Calculated properties

| crystal | space group | theory | density of states within about 0.2 eV of the Fermi energy [states/eV per atom] |
|---|---|---|---|
| SnIn2Te4 | R-3m | r2SCAN+rVV10 | 0.239 |